When CdAuF5 [P-1] is calculated with r2SCAN meta-GGA, the directionally averaged hole effective mass (harmonic mean) is 1.922 m0, the shear modulus (VRH average) is 12.60 GPa, the VRH-averaged elastic modulus E is 32.95 GPa, the Hill-averaged Poisson ratio is 0.307 and the polycrystalline P-wave velocity is 2.760 km s⁻¹.